First-principles data

When perovskite SrHfS3 (Pnma) is calculated with PET-OMat-S+D3(BJ) (machine-learned potential), the mean atomic volume is 22.7 Å³/atom. When BiGaHf2Ni2 (I-42d) is calculated with r2SCAN, the mean atomic volume is 18.3 Å³/atom. We ran PBEsol on ordered AlSb0.25P0.75 (P-43m) and found that its mean atomic volume is 22.4 Å³/atom. When Ge2PbSnTi4 (P2/m) is calculated with r2SCAN, the mean atomic volume is 19.6 Å³/atom. When PtSi2 (Fm-3m) is calculated with r2SCAN, the mean atomic volume is 16.0 Å³/atom. We ran r2SCAN on CuMgPdZr (F-43m) and found that its mean atomic volume is 16.8 Å³/atom. We ran HSE06 on Ag2CdS2SiTe2 (Fmm2) and found that its mean atomic volume is 26.9 Å³/atom. When CaPtZnAl2 (I4mm) is calculated with SevenNet-l3i5 (machine-learned potential), the mean atomic volume is 19.6 Å³/atom. We ran PET-MAD-S 1.6 (machine-learned potential) on F6SrTi (R-3m) and found that its mean atomic volume is 12.9 Å³/atom. We ran r2SCAN+rVV10 on Zr8Ga3Co (P422) and found that its mean atomic volume is 19.7 Å³/atom. When Al6Nb3Pt2W (R3m) is calculated with vdW-DF3-opt2, the mean atomic volume is 15.4 Å³/atom. We ran LDA on WFe3 (Pm-3m) (remark: doubtful) and found that its mean atomic volume is 11.1 Å³/atom.